Simulation summary

crystal  space group  system  functional  remark  result
tetragonal NbP (niobium phosphide)  I41md, no. 109  free-standing 1.75 nm thick (112) film, 16 atomic layers, unlike faces with the top one Nb-terminated  DFT (r2SCAN)  this method missed its lab check on elements' work functions; magnetic here, unlike the bulk, perhaps spuriously  work function (mean of the top and bottom faces) 4.09 eV
α-quartz SiO2  P3221  P on Si's site next to a vacancy of Si, net spin 1 μB at charge 0 and 0 μB at charge -1, in a metastable form at charge 0  HISS  such values missed their lab check  relaxation energy (charge 0, from the geometry of charge -1) 1.51 eV; Huang Rhys factor (charge 0, from the geometry of charge -1) 25; effective phonon energy (charge 0, along the 0/-1 configuration coordinate) 52 meV; relaxation energy (charge -1, from the geometry of charge 0) 2.00 eV; Huang Rhys factor (charge -1, from the geometry of charge 0) 30; effective phonon energy (charge -1, along the 0/-1 configuration coordinate) 62 meV
amorphous InGaZnO_x (In/Ga/Zn molar ratio 1/3/6)  -  O atom (neighbours Ga at 1.94 Å (which has 5 O), Zn at 2.04 Å (4 O), Zn at 2.19 Å (4 O), Zn at 2.22 Å (5 O)), defect-free, quenched sample 5, 1 eV broadening, energy scale calibrated to ZnO's measured peak  r2SCAN with a full core hole  not checked against measurements; a learned potential made the glass  peak cross-section of the O K-edge absorption (1st of 3 peaks) 1.23 Mb; peak cross-section of the O K-edge absorption (2nd of 3 peaks) 0.80 Mb; peak cross-section of the O K-edge absorption (3rd of 3 peaks) 0.49 Mb
zinc-blende indium phosphide  F-43m, no. 216  Cd dopant on an In site next to a P-on-In antisite defect (Cd(In)–P(In)), charge +1, Cs symmetry, local vibrational mode: the 3rd highest of 9 found about its light atoms  DFT (r2SCAN)  further local modes may be missing  harmonic wavenumber 375 cm-1; harmonic wavenumber (64-site cell, one k-point) 375 cm-1